Calculated properties

Calculations on Zr₂Pd₃Te₁₀ (space group P1̄) with rVV10 yield an electronic density of states near the Fermi level (within about 0.4 eV) of 0.498 states/eV per atom.
With BEEF-vdW, we obtain for a neutral vacant Ir site (Va_Ir) (site 2 of 3) in Sc₆Ir₅Pt (space group Cmmm) (36-atom cell) (remark: doubtful) an electronic density of states near the Fermi level (within about 0.4 eV) of 0.431 states/eV per atom.
With rVV10, we obtain for substitutional P on the Se site (P_Se) (site 3 of 4) in TiMo₃Se₈ (space group Pmm2) (1 in 16) an electronic density of states near the Fermi level (within about 0.4 eV) of 0.515 states/eV per atom.
Calculations on Ga substituting for Fe in Cu3FeS4 (space group I-42m) (1 in 4) with DFT-PBEsol yield an electronic density of states near the Fermi level (within about 0.4 eV) of 0.609 states/eV per atom, a spin polarization near the Fermi level of 14.66 %, a total spin magnetic moment of the cell of 6.904 μ_B and a maximum site-projected spin moment of 2.269 μ_B.
Calculations on a neutral vacant Mg site (Va_Mg) (next to 12 Mg) in CaMg₁₄Hf (space group P6̄m2) (32-atom cell) with BEEF-vdW yield an electronic density of states near the Fermi level (within about 0.4 eV) of 0.574 states/eV per atom.
Calculations on Mg₁₄YMn (space group P6̄m2) with DFT-HSE06 yield an electronic density of states near the Fermi level (within about 0.4 eV) of 0.407 states/eV per atom, a spin polarization near the Fermi level of -3.95 % and a maximum site-projected spin moment of 4.648 μ_B.
Calculations on PtIn2 (space group Fm-3m) with BLYP yield an electronic density of states near the Fermi level (within about 0.4 eV) of 0.427 states/eV per atom.
With rMS-RPBEl, we obtain for Ag substituting for In (11-fold site) in ZrPtIn5 (space group P4/mmm) (1 in 20) an electronic density of states near the Fermi level (within about 0.4 eV) of 0.407 states/eV per atom.